Computed values

- Si32P4O74 model of phosphosilicate glass with one phosphorus atom per eight silicon atoms, reaction P-O + HF → P-F + H-O of one molecule with one P-O bond, in the product state for a representative 1.55 Å P–O bond, attacked P coordinated by 4 O, leaving O by 1 P and 1 Si at 147° to the bond: r²SCAN+rVV10 (remark: the glass is a bond-switching model) q_Bader(attacked P) 3.78 e, Bader charge on the leaving O atom -1.49 e, atoms-in-molecules (AIM) net charge of the molecule's fluorine -0.82 e, q_Bader(transferred H) 0.68 e
- borophosphosilicate glass with a 3:2:14 molar ratio of boron to phosphorus to silicon (model composition Si28B6P4O75), reaction P=O + H2O → P(OH)-OH of one molecule with one P=O bond, at one 1.45 Å bond picked as typical, with the attacked P bonded to O at 1.45, O at 1.56, O at 1.57 and O at 1.61 Å, and the double bond's O to 1 P, before the molecule comes: r²SCAN+rVV10 (remark: the glass is a bond-switching model) q_Bader(attacked P) 3.75 e, double-bond O Bader charge -1.45 e